DFT results

Formula	Symmetry	System	Theory	Remark	Static dielectric constant
Cs₃Rb₂CuSb₂	R3̄m	shear strain of +1.5% between the [0001] and [112̄0] directions	r2SCAN	-	12.7
Li2LaAlO4	I-42m	-	PBEsol	-	14.4
NaLiAl₂Se₄	I4̄	-	r2SCAN	-	7.1
Li₃AlGa₂O₆	C2/m	-	r2SCAN	-	13.8
AgGaSnO4	I-4	on the lattice of AgScSnO4	r2SCAN+D3(BJ)	doubtful	8.7
SrCa₂As₂	P3̄m1	under biaxial strain of -2.4% in the (0001) plane	PBEsol	-	14.0
CaHOAt	C2/m	-	PBEsol	-	9.1
CsGeO6I	P312	on the lattice of RbGeO6I	PBEsol	-	7.1
BeZnS₂	Cm	-	PBEsol	-	8.3
MgZn₅O₆	P3̄m1	-0.5% uniaxial strain parallel to [0001]	PBEsol	doubtful	22.7
InGaAl₂P₄	I4̄	-	PBEsol	-	11.9
Ba₂GeSe₄	Ama2	under biaxial strain of -0.8% in the (001) plane	r2SCAN	-	11.1